MnNi2In3 (P4/mmm), under an applied pressure of 6 GPa by optPBE-vdW => net magnetization 0.00 μ_B/atom
KTaO2 (R3m) by TASK (remark: doubtful) => m_e* 1.22 m₀